Within r2SCAN, Ir₅Ti₄Zr [P4/mmm, #123] is found to have a mean atomic volume of 15 Å³ per atom.